DFT results

compound; symmetry; system; observed; functional; calculated lowest direct band-gap energy E_dir [eV]
orthorhombic ordered GaP₀.₂As₀.₈; Imm2, no. 44; -1.5% biaxial strain in the (001) plane; unstrained GaP0.2As0.8 (alloy, F-43m): band gap = 1.65 eV (300 K, direct, electroreflectance); HSE06@PBE; 1.589